Computed values

compound	case	method	remark	result
amorphous SiO2 (OH/Si = 1/6, modeled as Si36O75H6)	reaction Si-O + H2 → Si-H + H-O of one molecule with one Si-O bond, TS, one representative site with initial d(Si–O) = 1.62 Å and ∠Si–O–Si = 131°, attacked Si neighbors 4 O, leaving O neighbors 2 Si	r2SCAN+rVV10	the glass is a bond-switching model	Bader charge on Si at the site of attack 3.21 e; Bader charge of the leaving oxygen -1.52 e; net Bader charge on the reacting molecule's attacking H -0.60 e; Bader charge q(H) of the transferred atom 0.56 e
organosilicate glass (SiCOH) with one methyl group to each Si (modelled as Si22C22O33H66)	reaction Si-O + H2O → Si-OH + H-O of one molecule with one Si-O bond, at one 1.63 Å bond picked as typical, with the attacked Si bonded to 3 O and 1 C, and the leaving O to 2 Si at an angle of 130° to the bond, with the molecule beside it, before it reacts	r2SCAN+rVV10	the glass is a bond-switching model	Bader charge on Si at the site of attack 3.15 e; Bader charge of the leaving oxygen -1.64 e; Bader charge on the O atom of the molecule -1.26 e; Bader charge q(H) of the transferred atom 0.64 e
low-k organosilicate glass (SiCOH) with a 2:3 CH3:Si ratio (Si27C18O45H54 supercell)	reaction Si-CH3 + H2S → Si-SH + CH4 of one molecule with one Si-CH3 bond, pre-reactive complex, one typical scissile bond (1.84 Å), attack at Si bearing 3 O and 1 C, leaving-group C attached to 3 H and 1 Si at 111°, 111° and 111° to the scissile bond	r2SCAN+rVV10	the glass is a bond-switching model	Bader charge on Si at the site of attack 3.16 e; Bader charge of the leaving carbon -0.77 e; Bader charge on the S atom of the molecule 0.10 e; Bader charge q(H) of the transferred atom -0.04 e
phosphosilicate glass with one P to eight Si (modelled as Si32P4O74)	reaction Si-O + H2 → Si-H + H-O of one molecule with one Si-O bond, at one 1.62 Å bond picked as typical, with the attacked Si bonded to 4 O, and the leaving O to 2 Si at an angle of 148° to the bond, in the product	r2SCAN+rVV10	the glass is a bond-switching model	Bader charge on Si at the site of attack 3.13 e; Bader charge of the leaving oxygen -1.47 e; net Bader charge on the reacting molecule's attacking H -0.65 e; Bader charge q(H) of the transferred atom 0.66 e
amorphous Si36F8O68 representing fluorosilicate glass (SiOF) with 7 at.% F	reaction Si-F + HCl → Si-Cl + HF of one molecule with one Si-F bond, at one 1.58 Å bond picked for a low transition state, with the attacked Si bonded to F at 1.58, O at 1.60, O at 1.61 and O at 1.61 Å, and the leaving F to 1 Si, at the transition state	r2SCAN+rVV10	the glass is a bond-switching model	Bader charge on Si at the site of attack 3.21 e; Bader charge of the leaving fluorine -0.79 e; Bader charge on the Cl atom of the molecule -0.59 e; Bader charge q(H) of the transferred atom 0.58 e
Si46N32C26H28 model of a-SiCN:H at 21 at% H	reaction Si-C + NH3 → Si-NH2 + H-C of one molecule with one Si-C bond, at one 1.96 Å bond picked for a low transition state, with the attacked Si bonded to 1 H and 3 C, and the leaving C to 4 Si at angles of 87°, 99° and 117° to the bond, with the molecule beside it, before it reacts	r2SCAN+rVV10	the glass is a bond-switching model	Bader charge on Si at the site of attack 2.73 e; Bader charge of the leaving carbon -2.72 e; Bader charge on the N atom of the molecule -1.18 e; Bader charge q(H) of the transferred atom 0.39 e
amorphous phase of Hf2Si2O5N2	reaction Si-O + H2O → Si-OH + H-O of one molecule with one Si-O bond, at one 1.59 Å bond picked as typical, with the attacked Si bonded to 4 O, and the leaving O to 1 Si and 1 Hf at an angle of 129° to the bond, before the molecule comes	r2SCAN+rVV10	a learned potential made the glass	Bader charge on Si at the site of attack 3.24 e; Bader charge of the leaving oxygen -1.50 e
H-containing amorphous SiOCN (11 at.% H, simulated as Si40O40N18C10H14)	reaction Si-C + HF → Si-F + H-C of one molecule with one Si-C bond, at one 1.84 Å bond picked for a low transition state, with the attacked Si bonded to 2 O, 1 N and 1 C, and the leaving C to 4 Si at angles of 96°, 103° and 119° to the bond, in the product	r2SCAN+rVV10	the glass is a bond-switching model	Bader charge on Si at the site of attack 3.22 e; Bader charge of the leaving carbon -2.15 e; Bader charge on the F atom of the molecule -0.86 e; Bader charge q(H) of the transferred atom 0.03 e
glassy SiO_x at x = 1.75 (Si40O70 structural model)	reaction Si-O + HF → Si-F + H-O of one molecule with one Si-O bond, post-reaction structure for a 1.62 Å scissile bond chosen as representative, where the attacked silicon had 4 O ligands and the leaving oxygen bound 2 Si at 135° to the bond	r2SCAN+rVV10	the glass is a bond-switching model; the attacked bond doesn't fully break	Bader charge on Si at the site of attack 3.28 e; Bader charge of the leaving oxygen -1.50 e; Bader charge on the F atom of the molecule -0.86 e; Bader charge q(H) of the transferred atom 0.67 e
Si36N22C28H54 model of a-SiCN:H at 39 at% H	reaction Si-CH3 + H2S → Si-SH + CH4 of one molecule with one Si-CH3 bond, at one 1.85 Å bond picked as typical, with the attacked Si bonded to 1 H, 2 N and 1 C, and the leaving C to 3 H and 1 Si at angles of 110°, 111° and 111° to the bond, at the transition state	r2SCAN+rVV10	the glass is a bond-switching model	Bader charge on Si at the site of attack 2.88 e; Bader charge of the leaving carbon -0.45 e; Bader charge on the S atom of the molecule -0.51 e; Bader charge q(H) of the transferred atom 0.00 e
silicon-rich hydrogenated amorphous silicon nitride (SiN:H) with 13% H (modelled as Si52N56H16)	reaction Si-H + H2O → Si-OH + H2 of one molecule with one Si-H bond, at one 1.48 Å bond picked as typical, with the attacked Si bonded to 1 H and 3 N, and the leaving H to 1 Si, before the molecule comes	r2SCAN+rVV10	the glass is a bond-switching model	Bader charge on Si at the site of attack 3.01 e; Bader charge of the leaving hydrogen -0.68 e
a-SiN:H with 20 at.% H (Si44N62H26 model)	reaction Si-N + H2S → Si-SH + H-N of one molecule with one Si-N bond, at one 1.79 Å bond picked for a low transition state, with the attacked Si bonded to 1 H and 3 N, and the leaving N to 1 H and 2 Si at angles of 119° and 126° to the bond, with the molecule beside it, before it reacts	r2SCAN+rVV10	the glass is a bond-switching model	Bader charge on Si at the site of attack 2.99 e; Bader charge of the leaving nitrogen -1.94 e; Bader charge on the S atom of the molecule -0.10 e; Bader charge q(H) of the transferred atom 0.02 e
amorphous phase of MgSiO3	reaction Si-O + NH3 → Si-NH2 + H-O of one molecule with one Si-O bond, precursor state, intact molecule beside a representative 1.63 Å bond in a 125° Si–O–Si bridge, target Si bound to 4 O, departing O to 2 Si	r2SCAN+rVV10	a learned potential made the glass; other bonds change too	Bader charge on Si at the site of attack 3.23 e; Bader charge of the leaving oxygen -1.65 e; Bader charge on the N atom of the molecule -1.32 e; Bader charge q(H) of the transferred atom 0.43 e
amorphous phase of Si4O5N2	reaction Si-N + H2O → Si-OH + H-N of one molecule with one Si-N bond, at one 1.76 Å bond picked as typical, with the attacked Si bonded to 3 O and 1 N, and the leaving N to 3 Si at angles of 111° and 119° to the bond, before the molecule comes	r2SCAN+rVV10	a learned potential made the glass	Bader charge on Si at the site of attack 3.22 e; Bader charge of the leaving nitrogen -2.31 e
amorphous phase of Zn2SiO4	reaction Si-O + H2O → Si-OH + H-O of one molecule with one Si-O bond, at one 1.6 Å bond picked for a low transition state, with the attacked Si bonded to 4 O, and the leaving O to 1 Si and 1 Zn at an angle of 109° to the bond, before the molecule comes	r2SCAN+rVV10	a learned potential made the glass	Bader charge on Si at the site of attack 3.22 e; Bader charge of the leaving oxygen -1.50 e
amorphous phase of HfSiO4	reaction Si-O + H2O → Si-OH + H-O of one molecule with one Si-O bond, at one 1.59 Å bond picked for a low transition state, with the attacked Si bonded to 4 O, and the leaving O to 1 Si and 1 Hf at an angle of 117° to the bond, at the transition state	r2SCAN+rVV10	a learned potential made the glass; other bonds change too; the attacked bond doesn't fully break	Bader charge on Si at the site of attack 3.24 e; Bader charge of the leaving oxygen -1.44 e; Bader charge on the O atom of the molecule -1.31 e; Bader charge q(H) of the transferred atom 0.70 e
a-Si:H with 10 at.% H (H12Si108 model)	reaction Si-H + H2O → Si-OH + H2 of one molecule with one Si-H bond, at one 1.49 Å bond picked as typical, with the attacked Si bonded to H at 1.49, H at 1.49, Si at 2.34 and Si at 2.36 Å, and the leaving H to 1 Si, in the product	r2SCAN+rVV10	a learned potential made the glass	Bader charge on Si at the site of attack 1.56 e; Bader charge on the O atom of the molecule -1.47 e
amorphous phase of Si2N2O	reaction Si-N + H2 → Si-H + H-N of one molecule with one Si-N bond, pre-reactive complex, one site selected for low ETS: d(Si–N) = 1.77 Å, CN(attacked Si) = 4 N, CN(leaving N) = 3 Si, angles to the bond 120° and 132°	r2SCAN+rVV10	a learned potential made the glass	Bader charge on Si at the site of attack 3.06 e; Bader charge of the leaving nitrogen -2.30 e; net Bader charge on the reacting molecule's attacking H -0.02 e; Bader charge q(H) of the transferred atom 0.00 e
amorphous phase of SiO2	reaction Si-O + HCl → Si-Cl + H-O of one molecule with one Si-O bond, before reaction, molecule adjacent to a single bond of length 1.62 Å selected for low TS energy, target Si bound to 4 O, departing O bound to 2 Si with a bond angle of 128°	r2SCAN+rVV10	a learned potential made the glass	Bader charge on Si at the site of attack 3.26 e; Bader charge of the leaving oxygen -1.62 e; Bader charge on the Cl atom of the molecule -0.32 e; Bader charge q(H) of the transferred atom 0.33 e
amorphous phase of Si3N4	reaction Si-N + NH3 → Si-NH2 + H-N of one molecule with one Si-N bond, molecule still intact beside one typical 1.74 Å bond, original first shell of the target Si: 4 N, of the leaving N: 3 Si at 109° and 130° to the bond	r2SCAN+rVV10	a learned potential made the glass; other bonds change too	Bader charge on Si at the site of attack 3.09 e; Bader charge of the leaving nitrogen -2.29 e; Bader charge on the N atom of the molecule -1.48 e; Bader charge q(H) of the transferred atom 0.44 e
amorphous phase of Al2SiO5	reaction Si-O + HF → Si-F + H-O of one molecule with one Si-O bond, at one 1.7 Å bond picked as typical, with the attacked Si bonded to 4 O, and the leaving O to 2 Si and 1 Al at angles of 92° and 139° to the bond, with the molecule beside it, before it reacts	r2SCAN+rVV10	a learned potential made the glass; other bonds change too	Bader charge on Si at the site of attack 3.24 e; Bader charge of the leaving oxygen -1.66 e; Bader charge on the F atom of the molecule -0.83 e; Bader charge q(H) of the transferred atom 0.72 e
amorphous phase of CaMgSi2O6	reaction Si-O + H2O → Si-OH + H-O of one molecule with one Si-O bond, in the cleavage product of an individual 1.7 Å Si–O bond chosen for a low-lying transition state, target Si bearing 5 O, departing O shared by 2 Si, bridging angle 126°	r2SCAN+rVV10	a learned potential made the glass; other bonds change too	Bader charge on Si at the site of attack 3.24 e; Bader charge of the leaving oxygen -1.51 e; Bader charge on the O atom of the molecule -1.47 e; Bader charge q(H) of the transferred atom 0.67 e
Si30C10O55H30 supercell representing OSG (SiCOH) with 1 terminal methyl per 3 Si	reaction Si-CH3 + H2 → Si-H + CH4 of one molecule with one Si-CH3 bond, prior to the molecule's approach to one 1.84 Å bond taken as typical, where the attacked silicon bonds to 3 O and 1 C and the departing carbon to 3 H and 1 Si, making angles of 111°, 111° and 111° with the bond	r2SCAN+rVV10	the glass is a bond-switching model	Bader charge on Si at the site of attack 3.16 e; Bader charge of the leaving carbon -0.76 e
organosilicate glass (SiCOH) with 25% of its bridges as Si-CH2-Si (Si32C16O48H32 model)	reaction Si-C + H2 → Si-H + H-C of one molecule with one Si-C bond, at one 1.88 Å bond picked for a low transition state, with the attacked Si bonded to 1 O and 3 C, and the leaving C to 2 H and 2 Si at angles of 107°, 108° and 117° to the bond, before the molecule comes	r2SCAN+rVV10	the glass is a bond-switching model	Bader charge on Si at the site of attack 2.91 e; Bader charge of the leaving carbon -1.46 e